DFT results

crystal; case; theory; remark; shortest edge of the pseudocubic cell [Å]; middle edge of the pseudocubic cell [Å]; longest edge of the pseudocubic cell [Å]
antipolar Pbca-Hf0.5Zr0.5O2 with 12.5% of the host cations replaced by aluminum and 3.12% of the oxygen sites left vacant to compensate; stress-free, one quasi-random Hf14Zr14Al4O62 cell; r²SCAN; not checked against measurements; 4.995; 5.049; 5.188
tetragonal (P42/nmc) phase of Hf0.5Zr0.5O2 doped with Sm on 12.5% of cation sites, with 3.12% of the O sites vacant for charge compensation; stress-free, one quasi-random Hf14Zr14Sm4O62 cell; HSE06; "not checked against measurements; the tetragonal cell is distorted, and is tetragonal only on average; nearer to cubic than to tetragonal"; 5.135; 5.151; 5.153
tetragonal (P42/nmc) Hf0.5Zr0.5O2 with La on 12.5% of the cation sites and compensating vacancies on 3.12% of the O sites; clamped to the polar phase's (111) plane at +2% biaxial strain, in its own lowest orientation, one quasi-random Hf14Zr14La4O62 cell; PBEsol; "not checked against measurements; the tetragonal cell is distorted, and is tetragonal only on average"; 5.192; 5.196; 5.200
tetragonal (P42/nmc) phase of HfO2 doped with Sr on 3.12% of cation sites, with 1.56% of the O sites vacant for charge compensation; clamped to the polar phase's (111) plane at +2% biaxial strain, in its own lowest orientation, one quasi-random Hf31SrO63 cell; r²SCAN; "not checked against measurements; the tetragonal cell is distorted, and is tetragonal only on average"; 5.099; 5.114; 5.240
antipolar Pbca-ZrO2 with 3.12% of the host cations replaced by strontium and 1.56% of the oxygen sites left vacant to compensate; clamped to the polar phase's (001) plane at +1% biaxial strain, in its own lowest orientation, one quasi-random Zr31SrO63 cell; PBEsol; not checked against measurements; 4.998; 5.106; 5.319
(Al, F)-codoped Pbcn Hf0.5Zr0.5O2 with 3.12% of the cations replaced by Al and 1.56% of the anions by F; stress-free, one quasi-random Zr16Hf15AlO63F cell; PBEsol; not checked against measurements; 4.936; 5.184; 5.678
Ce-doped polar orthorhombic Hf0.5Zr0.5O2 (Pca2₁) with Ce on 6.25% of cation sites; clamped to the polar phase's (111) plane at +2% biaxial strain, in its own lowest orientation, one quasi-random Hf15Zr15Ce2O64 cell; r2SCAN+rVV10; not checked against measurements; 5.113; 5.126; 5.315
m-phase HfO2 (P21/c) with a tin content of 6.25% of all cations; clamped to the polar phase's (001) plane at +2% biaxial strain, in its own lowest orientation, one quasi-random Hf30Sn2O64 cell; PBEsol; not checked against measurements; 5.114; 5.117; 5.339